First-principles data

formula & system & method & remark & result \\
\hline
tetragonal SnO2 (P42/mnm) doped with 5.7×10²⁰ cm⁻³ W (2.08% of the Sn sites) & neutral dopants in a periodic supercell, undoped r2SCAN lattice parameters & r2SCAN meta-GGA & the same calculation in HSE06 missed its lab check & Δm*_opt/m*_opt due to SOC (rigid-band undoped host, same electron count) 0.0 % \\
Si-doped InAs (F-43m, 6.25% of In sites substituted, 1.1×10²¹ cm⁻³) & ordered neutral dopants, lattice constants fixed at pristine r2SCAN+rVV10 values & r2SCAN meta-GGA & the same calculation in HSE06 missed its lab check & Δm*_opt/m*_opt due to SOC (rigid-band undoped host, same electron count) 0.0 % \\
InAs (F-43m) with C on 3.7% of the As sites (6.6×10²⁰ cm⁻³) & periodic array of neutral dopants, at the undoped r2SCAN+rVV10 lattice & r2SCAN meta-GGA & the same calculation in HSE06 missed its lab check & rigid-band optical mass change on switching on spin-orbit coupling (undoped host at the same hole concentration) 23 % \\
InAs (F-43m) at a substitutional Mg doping level of 5.6×10²⁰ cm⁻³ (In-site dopant fraction x = 3.12%) & ordered neutral dopants, lattice constants fixed at pristine r2SCAN+rVV10 values & r2SCAN meta-GGA & the same calculation in HSE06 missed its lab check & rigid-band optical mass change on switching on spin-orbit coupling (undoped host at the same hole concentration) 24 % \\
SiGe (F-43m) at a substitutional Sb doping level of 8.7×10²⁰ cm⁻³ (Ge-site dopant fraction x = 3.7%) & ordered alloy, neutral dopants in a periodic supercell, undoped r2SCAN lattice parameters & r2SCAN meta-GGA & the same calculation in HSE06 missed its lab check & Δm*_opt/m*_opt due to SOC (rigid-band undoped host, same electron count) 0.0 % \\
3C-SiC (F-43m) with B on 6.25% of the C sites (3.0×10²¹ cm⁻³) & periodic array of neutral dopants, at the undoped r2SCAN lattice & r2SCAN meta-GGA & the same calculation in HSE06 missed its lab check & rigid-band optical mass change on switching on spin-orbit coupling (undoped host at the same hole concentration) 0.0 % \\
niobium-doped 2H-MoTe2 (P63/mmc) at a doping level of 4.1×10²⁰ atoms/cm³ (3.12% Mo-site substitution) & neutral impurities arranged periodically in the bulk layered host, at the pure host's r2SCAN+rVV10 lattice constants & r2SCAN on r2SCAN+rVV10 geometries & the same calculation in HSE06 missed its lab check & rigid-band optical mass change on switching on spin-orbit coupling (undoped host at the same hole concentration) -12 % \\
In2O3 (Ia-3) with Sb on 3.12% of the In sites (9.5×10²⁰ cm⁻³) & periodic array of neutral dopants, site beside 6 O, at the undoped r2SCAN lattice, site symmetry -3 & r2SCAN meta-GGA & the same calculation in HSE06 missed its lab check; another form is close in energy, and other methods may prefer it & Δm*_opt/m*_opt due to SOC (rigid-band undoped host, same electron count) 0.0 % \\